HgIn4P4Te in No. 160
functional: MACE-MPA-0 (machine-learned potential)
bulk modulus: 59 GPa

CoAuCuBi3 in No. 164
functional: MACE-MPA-0 (machine-learned potential)
remark: without LO-TO splitting
highest zone-center phonon frequency: 168 cm⁻¹

Hf2TaS5Te in No. 156, under biaxial strain of +1.6% in the (0001) plane
functional: r²SCAN+D3(BJ)
volume: 23.0 Å³ per atom

MgLa2NiIn in No. 123
functional: HSE12s
volume: 28.3 Å³ per atom

PbMg2Cl6 in No. 162
functional: HSE06
theoretical band gap: 5.24 eV

NiGe2P3 in No. 8
functional: SCAN
formation energy: -0.14 eV per atom

Nb6MoCo in No. 47
functional: MACE-MPA-0 (machine-learned potential)
bulk modulus: 211 GPa

WB2 in R-3m
functional: PBEsol
density of states within about 0.2 eV of the Fermi level: 0.133 states/eV per atom
shear modulus (Hill average): 255.3 GPa
Young's modulus (Hill average): 606.7 GPa
elastic constant C11: 579.3 GPa
elastic constant C12: 183.9 GPa
elastic constant C13: 123.5 GPa